## beta-Si3N4, defect pair of an interstitial H atom and Si-site P, charge 0, atom: N with 1 H at 1.01 Å and 2 Si at 1.69 Å, 1.0 Å from the defect
PBEsol ΔSCF on r2SCAN geometries results
remark: such values missed their lab check
N 1s BE shift referenced to the same crystallographic site in the pristine host: -0.19 eV
N 1s core-level binding energy shift relative to the average over N sites in the perfect crystal: -0.48 eV